Simulation summary

| compound | space group | functional | remark | highest zone-center phonon [cm-1] |
|---|---|---|---|---|
| AlZn intermetallic | #187 | GGA-PBE | without LO-TO splitting | 212 |